Si-O bond breaking by H2O, with assistance from HF, in the water-solvated SiF3-OSi(OH)3 cluster model of SiO2, 3 additional explicit H₂O, etchant at 1 mol L⁻¹, associative reaction path | ωB97M-V/C-PCM//B3LYP-D4 (remark: this method missed its lab check) | Gibbs free energy of association of the separated reactants into the reactant complex at 25 °C: 25.7 kJ/mol
Mo3Si (Pm-3n), Co on Si's site | RPBE on r2SCAN geometries (remark: not checked against measurements) | solution energy of Co relative to bulk Co and bulk Si: 1.43 eV
Al(CH3)3 adsorbed on Mo(110) precovered with 2.3 acac per nm², 1.75 nm² cell, acac: acetylacetonate | rev-vdW-DF2 (remark: this method missed its lab check on clean surfaces; the layer has a lower arrangement that the search missed) | energy of adsorption (negative = exothermic): -1.10 eV
clean (0001) surface of ruthenium, band of the C-C stretch of CH3 bonded to C (2 modes per cell) at the reacting site after the step ZnEt* → Zn* + Et* (earlier: ZnEt2 dissociates at its bond to Et), 1.0 nm² surface cell | rev-vdW-DF2 (remark: not checked against measurements; the product may have lower forms) | infrared intensity I⊥ (per cell, field perpendicular to the surface plane): 1.1 km/mol
silicon–silicon bond cleavage of SiH3–SiH3 by F⁻ in water, modelling silicon, without additional explicit water molecules, etchant 1 mol L⁻¹, associative route | ωB97M-V/SMD//B3LYP-D4 (remark: this method missed its lab check; no saddle was found, so a constrained structure stands in for it; in ωB97M-V/SMD it lies below a neighboring minimum, so is no barrier from that side; with so few waters the separated reactants lie too high, so the etchant seems too reactive) | Gibbs free energy of TS2 (Si–Si bond cleavage) relative to the separated reactants at 25 °C: 5.5 kJ/mol
the aqueous oxidation of the Si-H bond of SiH2(SiH3)-H (a cluster model of silicon) by peracetic acid with HF, 3 further explicit waters, etchant at 1 mol/L, its parts already together, one-step oxidation | PBE0-D3(BJ)/SMD//B3LYP-D4 (remark: this method missed its lab check; the change with temperature is unreliable; another saddle is lower in this method) | log10 of the pseudo-first-order Eyring rate constant per bond in s⁻¹ at 80 °C and 1 mol/L preassociated etchant: -6.8
non-crystalline In-Zn oxide of metal composition In:Zn = 1:5, O atom (bonded to 4 Zn; 3.36 Å from the defect) at an O vacancy holding two H (charge 0; as two H on metals; the missing O was bonded to 2 In and 2 Zn; nearest metals Zn at 2.1 Å, Zn at 2.1 Å, In at 2.2 Å, In at 2.8 Å and Zn at 3.2 Å) | LAK on r2SCAN geometries (remark: such values missed their lab check; a learned potential made the glass) | oxygen-17 quadrupolar coupling C_Q: -2.67 MHz
zinc-blende InP (F-43m), Sr on In's site, charge -1 | r²SCAN | isotropic on-site force constant of Sr: 7.1 eV/Å²
beta-silicon nitride, Mg replacing Si next to Ge replacing Si, charge -1, spin 1/2, about Cs symmetry, nucleus: Si with 4 N at 1.72 to 1.74 Å, 3.41 Å from the atom with the most spin, mean of 2 alike | PBEsol on HSE06 geometries (remark: the isotropic part lacks core polarization) | isotropic HFCC of ²⁹Si: 3.83 MHz | anisotropic ²⁹Si hyperfine constant b (A∥ = a + 2b): -0.37 MHz
gaseous Se(NHMe)(NEtMe)⁺, doublet, cation of: (ethylmethylamido)(methylamido)selenium | ωB97X-D3(BJ) (remark: the ion is at best metastable) | smallest selenium–nitrogen internuclear separation (central atom to ligand): 1.772 Å | longest centre–ligand distance r_max(Se–N): 1.796 Å | N-Se-N bond angle: 101 °
a-InGaZnO4 (6.9 OH/nm²), band of the Ga-O stretch of O bonded to Al, Ga and In (mixed with the Al-O stretch of O bonded to Al, Ga and In; skeletal bend at In bonded to five O; one mode per cell) at the reacting site before the step O-H* + O-AlMe2* → (O)2AlMe* + CH4 (earlier: AlMe3 monomer binds at O-H and loses Me as CH4), 1.2 nm² surface cell | GGA-PBEsol (remark: not checked against measurements; one small patch, and a learned potential made the glass; rough, from few k-points) | IIR per cell (in-plane, x + y): 86 km/mol
SiH2I2 adsorbed on Si-terminated CoSi2(111) precovered with 2.7 Me-amd per nm², 1.49 nm² cell, Me-amd: N,N'-dimethylacetamidinate | RPBE//rev-vdW-DF2 (remark: the same calculation in rev-vdW-DF2 missed its lab check on clean surfaces; the layer has a lower arrangement that the search missed) | energy of adsorption (negative = exothermic): 0.40 eV
orthorhombic titanium disilicide (Cmcm, no. 63), interstitial P diffusion, P on the Si site with that Si atom displaced, slowest direction, along [010] | RPBE + harmonic transition-state theory on rescaled r2SCAN geometries and vibrations (remark: not checked against measurements; the lowest interstitial has a host atom off its site, which may take a high barrier to reach; in the undisturbed crystal it would dissolve less, bind to vacancies more strongly and perhaps move faster; one saddle of the network is mostly a move of host atoms, with an assumed prefactor; a lower path may have been missed; most of the impurity would be trapped at vacancies, so a measured diffusivity would be lower; reaching this path from the most stable site may cost more) | base-10 logarithm of the diffusivity D (m²/s) at 100 °C: -24.0 | base-10 logarithm of the diffusivity D (m²/s) at 400 °C: -16.3 | base-10 logarithm of the diffusivity D (m²/s) at 800 °C: -12.8 | activation energy for diffusion from the Arrhenius slope at 400 °C: 1.27 eV | log10 of the diffusion pre-exponential factor D0 (m²/s) at 400 °C: -6.9
gaseous AlBr2, name: aluminium dibromide | G0W0@ωB97X-D3(BJ)//ωB97X-D3(BJ) (remark: not checked against measurements) | EB of occupied level 7 (numbered from the HOMO, degenerate levels grouped): 12.7 eV | EB of occupied level 8 (numbered from the HOMO, degenerate levels grouped): 14.2 eV | EB of occupied level 9 (numbered from the HOMO, degenerate levels grouped): 14.7 eV | EB of occupied level 10 (numbered from the HOMO, degenerate levels grouped): 24.2 eV
HfO2 (amorphous, 6.7 surface F per nm²), Ti atom (bonded to 4 Cl, and to O and F of the surface) of intact adsorbed TiCl4, at a coverage of 0.84/nm² | PBEsol ΔSCF on r2SCAN+rVV10 geometries (remark: its lab check passed, but had no case like this; one small patch, and a learned potential made the glass; the surface is metastable, as it has a lower form; its calibration, in a metal, may not carry over; a bond of the surface opens; less sure, as electrons probably drifted into a level that the hole pulls down; less sure for a transition metal in a compound) | EB(Ti 2p3/2) (adsorbate-free surface E_vac = 0, calibrated to one experimental line): 463.16 eV
atomic Ni adsorbed on Al-terminated Ni2Al3(10-11) | rev-vdW-DF2 (remark: a site beneath the surface is lower) | shortest Ni–Al bond length between adsorbate and surface: 2.32 Å
amorphous In-Ga oxide (In:Ga = 3:1), In atom (neighbours O at 2.08, 2.12, 2.15, 2.20 and 2.43 Å; nearest metal Ga at 3.12 Å; 2.33 Å from the defect) at an O vacancy with one H 2.6 Å away (charge 0; as H on metal; the missing O was bonded to 2 In and 1 Ga; the metals nearest to the vacant site are Ga at 1.9 Å, In at 2.3 Å, In at 2.3 Å, Ga at 3.0 Å and In at 3.4 Å) | HSE06 on r2SCAN geometries (remark: not checked against measurements; a learned potential made the glass; this method's Ga and In couplings were 30 to 70% too small in two measured radicals; the isotropic part lacks core polarization; this form is never the stable one in HSE06) | isotropic hyperfine interaction with the indium-115 nucleus: 208 MHz | principal ¹¹⁵In hyperfine coupling constant of least magnitude: 197 MHz | principal hyperfine parameter Aii of ¹¹⁵In (second largest in magnitude): 198 MHz | ¹¹⁵In HFCC (largest-magnitude principal component): 229 MHz
GeS2 in non-crystalline form, reaction S-S + HCl → S-Cl + H-S of one molecule with one S-S bond, one 2.05 Å target bond screened for a low TS, attacked S coordinated by 1 S and 1 Ge, leaving S coordinated by 1 S and 1 Ge at 100° to the bond | r2SCAN+rVV10 (remark: this method missed its lab check on reaction energies; a learned potential made the glass; the attacked bond doesn't fully break) | ΔrG at 25 °C and gas partial pressures of 1 bar each: 1.45 eV | ΔrG at 400 °C and gas partial pressures of 1 bar each: 2.00 eV | ΔrG at 900 °C and gas partial pressures of 1 bar each: 2.70 eV
gas-phase dissociation Se(NEt2)(OH) → Se(OH) + NEt2 | CCSD(T)//ωB97X-D3(BJ) (remark: not checked against measurements) | BDE at 0 K: 2.30 eV
a regular C-C bond with added H and OH near the interface of SiO2 on the polar faces of 4H-SiC (model 4), 1.1 Å into the 4H-SiC from interface 1, the Si face, (0001), of 4H-SiC against SiO2 | HSE (remark: one site in one model; the defect moves or rebonds away from this site) | total spin magnetisation in charge state +2: 0.00 Bohr magnetons
diamond(100)-(2×1), with one H on each dimer atom, after replacing 7.9 H per nm² by Br, 1.01 nm² supercell | rev-vdW-DF2//r2SCAN+rVV10 (remark: r2SCAN+rVV10 missed its lab check on level shifts) | surface-modification-induced change in vacuum level relative to the electrostatic potential at the slab center: 1.89 eV
NH3* + F* → NH2* + HF* on Al-terminated NiAl(100) | harmonic transition-state theory on optB88-vdW//rev-vdW-DF2 (remark: the same calculation in rev-vdW-DF2 missed its lab check on barriers; a lower minimum lies just before the saddle; a reactant or product has no intact minimum) | log10 of the forward rate constant in site⁻¹ s⁻¹ at 200 °C and unit coverages: -6.8 | log10 of the forward rate constant in site⁻¹ s⁻¹ at 300 °C and unit coverages: -3.6 | log10 of the forward rate constant in site⁻¹ s⁻¹ at 400 °C and unit coverages: -1.3
monoclinic zirconia, F interstitial next to Cl replacing O, charge +1, spin 1/2, on the O site with 3 Zr at a mean 2.09 Å, about C1 symmetry, nucleus: O with 3 Zr at 2.04 to 2.14 Å, 2.57 Å from the atom with the most spin | HSE (remark: this charge is never the stable one) | site-projected net spin of p character (PAW sphere): 0.019 electrons
antiferrodistortive strontium titanate, Os replacing Ti, charge +3, spin 1/2, about C1 symmetry, nucleus: O with 1 Os at 1.87 Å, 1 Ti at 2.16 Å and 2 Sr at 2.81 to 2.82 Å, 1.87 Å from the atom with the most spin, mean of 2 alike | DD-PBE0 on HSE06 geometries (remark: some of the distortion may be the host's own) | isotropic ¹⁷O HFCC: -5.21 MHz | ¹⁷O anisotropic HFCC A_aniso (A∥ = A_iso + 2A_aniso): -17.0 MHz | spin density integrated over the atom's Voronoi cell: 0.107 electrons